DFT-PBEsol gives Al4 Cu1 Mg1 O8 (F-43m, No. 216) a maximum local spin moment of 0.609 Bohr magnetons.